{"compound": "monoclinic AsMgPSn (010)", "space_group": "Cc", "system": "outermost layer SnAsP, subsurface Mg", "method": "r2SCAN+rVV10", "surface energy per unit area [J m-2]": 0.82}
{"compound": "hexagonal NSi3Zr5 (10-10)", "space_group": "P63/mcm", "system": "outermost layer Si, subsurface Zr", "method": "r2SCAN", "workfunction [eV]": 4.30}
{"compound": "tetragonal Rh4SbSn3Sr2 (101)", "space_group": "P-4m2", "system": "outermost layer a half-occupied layer of Sr, subsurface RhSn", "method": "r2SCAN", "workfunction [eV]": 2.89}
{"compound": "Cd2OSe", "space_group": "I-42d", "system": "Se vacancy", "method": "r2SCAN with HSE06 band edges", "remark": "further charges may be stable", "(2+/+) level relative to the valence band maximum [eV]": 0.80, "(2+/+) level's depth below the conduction band minimum [eV]": 0.03, "(+/0) level relative to the valence band maximum [eV]": 0.83, "(+/0) level's depth below the conduction band minimum [eV]": 0.01}
{"compound": "zinc-blende boron monoarsenide", "system": "C–vacancy defect pair (C_{As}–V_{As})", "method": "r2SCAN", "remark": "C_As–v_As(0) can rearrange into a lower defect; C_As–v_As(-1) can rearrange into a lower defect", "(0/-) level relative to the valence band maximum [eV]": 0.81}
{"compound": "cubic N12P6SeZn4 (100)", "space_group": "I-43m", "system": "outermost layer 4 N, subsurface 2 Zn, from the bulk band edges", "method": "r2SCAN", "E_vac − E_VBM [eV]": 7.23}
{"compound": "monoclinic BaCuP3Si2 (10-2)", "space_group": "P21/m", "system": "outermost layer BaCu, subsurface Si2P", "method": "r2SCAN", "displacement of surface barium atoms away from the middle of the slab [Å]": -0.10, "displacement of surface copper atoms away from the middle of the slab [Å]": -0.03}
{"compound": "monoclinic AgInMg2Se4", "space_group": "Cm", "system": "In-site Zn (Zn_{In}), in the growth limit that most favours this defect", "method": "r2SCAN+rVV10 with HSE06 band edges", "remark": "further charges may be stable", "formation energy with the Fermi level at midgap [eV]": 0.39}